DFT results

DFT (r2SCAN) predicts that La3CuO6 (P2/m, No. 10) has a pressure dependence ∂ν_i/∂P of the highest-frequency vibration of 5.1 cm-1/GPa, a mode Grüneisen parameter γ of the highest optical phonon of 1.07, a min. Grüneisen γ (modes ≥ 50 cm-1) of 0.74 and a K of 126 GPa. DFT (r2SCAN) gives Li4RuH6 (R-3c, No. 167) (evaluated at temperature T = 300 K) a lattice thermal conductivity along the a axis of 3.1 W/(m K), a b-direction phonon thermal conductivity k_ph of 3.1 W/(m K) and a κ_ph ∥ c of 4.1 W/(m K).